{"formula": "Ag₇Ni₃", "sg": "No. 12", "xc": "PET-OMat-S (machine-learned potential)", "cell volume per atom [Å^3/atom]": 15.6}
{"formula": "TaLaCa₂O₆", "sg": "No. 148", "xc": "HSE06+BSE", "remark": "doubtful", "binding energy of the lowest Q = 0 exciton [eV]": 1.105, "lowest dipole-allowed exciton energy [eV]": 4.792, "refractive index at 589 nm including excitonic effects": 2.063}
{"formula": "Au₄Ti", "sg": "No. 62", "xc": "PET-MAD-S 1.6 (machine-learned potential)", "ΔEf [eV atom⁻¹]": -0.29}
{"formula": "NiNb4", "sg": "C2/m", "xc": "r2SCAN", "mass density [g/cm^3]": 8.669, "nearest-neighbor distance averaged over all atoms [Å]": 2.690, "cell length a [Å]": 13.24, "b-axis lattice constant [Å]": 4.626, "unit-cell edge length c [Å]": 2.715, "lattice angle β of the conventional cell [degrees]": 97.50}
{"formula": "Al₄InRu₅", "sg": "No. 123", "xc": "MACE-MPA-0 (machine-learned potential)", "ΔEf [eV atom⁻¹]": -0.49}
{"formula": "Pb₂GaNiO₆", "sg": "No. 146", "xc": "r2SCAN", "DOS within ~0.2 eV of EF [states/eV per atom]": 0.207, "spin polarization near the Fermi level [%]": 41.39, "largest local spin magnetic moment μ_spin [μB]": 1.668}
{"formula": "PICl6", "sg": "P-421m", "case": "at 8 GPa", "xc": "SevenNet-l3i5+D3(BJ) (machine-learned potential)", "cell volume per atom [Å^3/atom]": 21.8}
{"formula": "CrSrF₄", "sg": "No. 140", "case": "non-spin-polarized", "xc": "PBEsol", "remark": "doubtful: it relaxed to a cell whose proportions differ from the given one's by over 8%", "total energy with respect to the ferromagnetically initialized calculation [meV per Cr atom]": 3021}